First-principles data

A neutral Ge-on-Hf antisite (6-fold site) in HfGe2N4 (space group R3m) (28-atom cell) was studied in HSE06@PBE, where its calculated largest energy gap near the Fermi level equals 2.147 eV and its calculated energy separation between the highest filled and lowest empty states equals 2.147 eV.
Within HSE06@PBE, HfSi₃O₈ (space group C2, No. 5) is found to have a calculated largest energy gap near the Fermi level of 6.899 eV and a calculated energy separation between the highest filled and lowest empty states of 6.899 eV.